Calculated properties

| Formula | Space group | Case | Theory | Remark | Result |
|---|---|---|---|---|---|
| non-crystalline In-Ga oxide of metal composition In:Ga = 1:2 | - | In atom (bonded to 6 O; to 5 O without the defect; 2.01 Å from the defect) at an O vacancy with two H 3.5 and 4.1 Å away (charge 0; as two H on metals; the missing O was bonded to 1 In and 2 Ga; the metals nearest to the vacant site are Ga at 2.0 Å, In at 2.0 Å, Ga at 2.3 Å, In at 3.0 Å and In at 3.5 Å) | r2SCAN | not checked against measurements; a learned potential made the glass; with the core hole its sign may differ | initial-state chemical shift of the In 1s binding energy from its mean in the defect-free film 0.10 eV; In 1s BE shift (initial state only, same atom, defective minus pristine) 0.11 eV |
| tin-containing [1-10] symmetric tilt boundary Σ11(332) in bcc molybdenum | - | substituting for Mo, 4.3 solute atoms per nm² | r2SCAN + Landauer transport | this method missed its lab check on pure metals' clean boundaries; may not be converged | ΔRA relative to the clean boundary 0.064 fΩ m²; specific resistance 0.978 fΩ m²; mean electron reflectivity 54.1 %; Landauer G/A 0.5528 ×10¹⁵ S/m² |
| InP | - | Sc_{In} center, charge 0, atom: P with 1 Sc at 2.55 Å and 3 In at 2.56 Å, 2.5 Å from the defect | r2SCAN | - | ground-state partial charge on phosphorus from Bader analysis -1.05 e; change in P Bader charge relative to the perfect crystal -0.23 e |
| α-cristobalite SiO2(101) with 4.9 single silanols per nm² | - | reaction O-SiH2(NHtBu)* + MeOH → O-SiH2(OMe)* + tBuNH2 (co-reactant's ligand exchange; following O-H* + SiH2(NHtBu)2 → O-SiH2(NHtBu)* + tBuNH2; the grafted Si is bonded to one O of the surface), 1.63 nm² cell | r2SCAN+rVV10 | this method missed its lab check on barriers; a higher saddle may lie on the way; the saddle covers only part of the step | energy barrier relative to the adsorbed reactants 0.59 eV; relative energy of the TS (separated reactants = 0) -0.27 eV; overall Ea (max. rise from any state to a later state, incl. desorption) 0.72 eV |
| monoclinic HfO2 | P2_1/c | Sc_{Hf}-Si_{Hf}, charge 0, spin 1/2, about C1 symmetry, nucleus: Hf with 7 O at 2.02 to 2.33 Å, 3.54 Å from the atom with the most spin | r2SCAN on HSE06 geometries | a lower, rearranged state exists | spin-up minus spin-down electron count in the atom's Voronoi cell -0.001 electrons |
| InGaZnO4 | P2/m | Li on Zn's site next to interstitial F, with its cations ordered, net spin 1 μB at charge -1 and 0 μB at charge -2 | HISS | the pair isn't bound at some charges; this method missed its lab check | double acceptor level (-/2-) above Ev 2.02 eV; double acceptor level (-/2-) below Ec 2.02 eV |
| amorphous Ga-Zn oxide (Ga:Zn = 1:1) | - | Ga atom (bonded to 4 O; 3.25 Å from the defect) at an O vacancy (charge 0; the missing O was bonded to 1 Ga and 3 Zn; nearest metals Zn at 1.6 Å, Ga at 1.6 Å, Zn at 1.8 Å, Ga at 3.0 Å and Zn at 3.0 Å) | LAK on r2SCAN geometries | such values missed their lab check; a learned potential made the glass | C_Q (e²qQ/h) of ⁷¹Ga 11.1 MHz |
| a-InGaZnO (In:Ga:Zn = 1:3:6) | - | O atom (neighbours Ga at 1.81 Å (which has 4 O), Zn at 1.90 Å (4 O), Zn at 1.97 Å (4 O); 2.46 Å from the defect) at an O vacancy (charge 0; the missing O was bonded to 2 Ga and 2 Zn; nearest metals Ga at 1.5 Å, Zn at 1.6 Å, Zn at 2.3 Å, Ga at 2.7 Å and Ga at 3.5 Å) | r2SCAN with half a core hole | such values missed their lab check; a learned potential made the glass | chemical shift of the O K absorption edge onset vs. the same atom with the defect absent -0.54 eV; E_centroid(with defect) − E_centroid(without defect) for the same atom's O K-edge absorption -0.22 eV |
| bond scission in CH3OH* to give CH3* and OH* on Ru(0001) with a pre-existing CH2CHCHCH2 adlayer of density 2.0 nm⁻² | - | 1.02 nm² cell | r2SCAN+rVV10//rev-vdW-DF2 | the same calculation in rev-vdW-DF2 missed its lab check on clean surfaces' barriers; a structure isn't fully relaxed; a lower path, on which other bonds change too, may exist | forward activation barrier from the adsorbed reactant 1.21 eV; reverse activation energy relative to the separately adsorbed products 2.22 eV; ETS − E(gas-phase reactant) 0.51 eV |
| 4H-SiC | - | S_{C}-C_{i}, on the hexagonal site of C, net spin 1 μB at charge +1 and 0 μB at charge 0, in a metastable form at charge +1 | r2SCAN | it has rearranged away from the named sites; this method missed its lab check | donor level (+/0) above Ev 0.35 eV; donor level (+/0) below Ec 2.26 eV |
| TaN(001)–amorphous SiO2–TaN(001) junction with O added at an areal density of 4.0 nm⁻² | - | N vacancy (4.4 Å into the electrode from the electrode's outer plane; nearest its centre are Ta at 1.9 Å, Ta at 1.9 Å and Ta at 2.0 Å) in a stack | PBEsol on r2SCAN geometries | atoms' shifts narrowly missed their lab check; one small model of the interface | initial-state N 1s binding-energy shift caused by the defect (mean over 2 atoms 3.1 Å from the defect's centre, the 4th highest in value of 4 sorts there) -0.20 eV; initial-state N 1s BE shift due to the defect for the atom with the 3rd highest of 4 distinct values 3.1 Å from its center 0.02 eV; defect-induced chemical shift of the nitrogen 1s binding energy (initial state, one atom, 2nd highest value among 4 environments at 3.1 Å from the defect centre) 0.16 eV; defect-induced ΔEB(N 1s) (initial state, one atom 3.1 Å from the defect center, highest of 4 distinct values there) 0.23 eV; defect-induced initial-state N 1s binding-energy shift for one atom 3.2 Å from the defect center (lower-valued of 2 site types at that distance) -0.45 eV; initial-state N 1s BE shift due to the defect for the atom with the higher of 2 distinct values 3.2 Å from its center -0.19 eV |
| wz-GaN with a cation-site In concentration of 16.7% | - | (0001) film at +3% biaxial strain, one quasi-random Ga40In8N48 cell, lowest unconstrained path found for polarization reversal in 48 formula units | r2SCAN+rVV10 | - | V/N_cation at the transition state 25.16 Å3; ratio of lattice constants c/a at the transition state 1.568; computed bandgap energy (at the transition state) 1.4 eV |